Computed values

[a fit to the RPA's screening (on r2SCAN's bands)] Sr4Hf3SnO12 (strontium hafnium tin oxide) in P-1, no. 2: screening wave vector = 1.43 Å⁻¹
[r2SCAN+rVV10] Sc-Ru-Ga compound Sc6Ru7Ga16 in Fm-3m, no. 225, (100) facet: surface energy γ = 1.8 J m-2
[r²SCAN] Mn-Al compound MnAl31 in Pm-3m, no. 221, Mn as a dilute alloying solute: dopant heat of solution ΔH_sol = -0.61 eV, E_sol(dopant) at the solubility limit = 0.31 eV, impurity relaxation volume Ω_rel = -4.0 Å³, dopant–vacancy binding energy = -0.14 eV
[r2SCAN+rVV10] cubic SrSnO3 in Pm-3m: ΔHf = -2.5 eV atom⁻¹
[GGA-PBEsol] W5Si3-type Cr5Si3: ΔHf = -0.4 eV atom⁻¹; vs observed: formation enthalpy = -211.3 kJ/mol (tetragonal, 298 K)
[r2SCAN+rVV10] Pr-Pt-In-Sn compound PrPt2In6Sn in I4/mmm, no. 139 (remark: 4f moments left out): magnetic moment per atom = 0.0 μB/atom
[r²SCAN] HfTi6N7 (hafnium titanium nitride) in R-3, no. 148: ΔHf = -1.9 eV atom⁻¹
[HSE] GaNbO4 (gallium niobium oxide) in Cmmm, no. 65: computed Eg (direct) = 3.08 eV, computed band gap with SOC = 3.08 eV
[a search for hops corrected by DFT (r2SCAN+U+rVV10 and a learned potential, which alone relaxed some or all structures)] LiFeCl4 (lithium iron chloride) in P2_1/c, no. 14 (remark: here with no correction for the supercell's size): 3D percolation barrier for vacancy-mediated Cl migration = 0.894 eV
[r²SCAN] Ti2Co12P7 (titanium cobalt phosphide) in P-6, no. 174: K0 = 232 GPa
[r²SCAN] MnSiF6 in R-3, no. 148: largest local moment = 4.28 Bohr magnetons, magnetization = 0.00 T, min(E_non-FM) − EFM = -1 meV per magnetic atom
[r2SCAN+rVV10] DySbTe3(01-18) in R3m, no. 160: surface energy γ = 0.5 J m-2
[r²SCAN] Cu2ZnSiTeS3 in Cm, no. 8: magnetic moment per atom = 0.0 μB/atom
[HSE] PbSb2Te4 in R-3m, no. 166: computed Eg (direct) = 0.62 eV, computed band gap with SOC = 0.10 eV
[r²SCAN] Sc6SeS5 in C2/m, no. 12: K0 = 99 GPa
[r²SCAN] Ce2OsSi (cerium osmium silicide) in R3m, no. 160: shear modulus = 58 GPa, Young's modulus of elasticity = 146 GPa